transition-state theory on ωB97M-V//r²SCAN+rVV10 with a CCSD(T) cluster correction run on OH-terminated amorphous SiO2 (4.1 OH/nm²), reaction OH* + CF3COOH → O2CCF3* + H2O (surface group's replacement), lateral cell area of 1.45 nm² (remark: not checked against measurements; one patch of a glass that a learned potential made) finished: log₁₀ of the rate of crossing the barrier from the gas, per free site, in s⁻¹, at p = 1 Torr and T = 200 °C = -4.1, log₁₀ of the rate of crossing the barrier from the gas, per free site, in s⁻¹, at p = 1 Torr and T = 300 °C = -3.5, log₁₀ of the rate of crossing the barrier from the gas, per free site, in s⁻¹, at p = 1 Torr and T = 400 °C = -3.1, lg(k/s⁻¹), adsorbed state → TS, at 100 °C = -5.2, lg(k/s⁻¹), adsorbed state → TS, at 200 °C = -1.7, lg(k/s⁻¹), adsorbed state → TS, at 300 °C = 0.5
transition-state theory on ωB97M-V//r²SCAN+rVV10 run on H-covered Si(001)-2×1, strained by +1.5% in its plane, reaction SiH4(g) + H* → SiH3* + H2(g) (exchange with a surface group; the molecule's Si atom gives one of its own H atoms to the leaving group, and takes the surface's) at a surface Si atom, 2.44 nm² cell (remark: not checked against measurements) finished: log₁₀ of the rate of crossing the barrier from the gas, per free site, in s⁻¹, at p = 1 Torr and T = 400 °C = -11.9, log₁₀ of the rate of crossing the barrier from the gas, per free site, in s⁻¹, at p = 1 Torr and T = 600 °C = -7.9, log₁₀ of the rate of crossing the barrier from the gas, per free site, in s⁻¹, at p = 1 Torr and T = 800 °C = -5.2, log₁₀ of the rate of crossing the barrier from the gas, per free site, in s⁻¹, at p = 1 Torr and T = 1000 °C = -3.4, lg(k/s⁻¹), adsorbed state → TS, at 400 °C = -5.0, lg(k/s⁻¹), adsorbed state → TS, at 600 °C = -0.6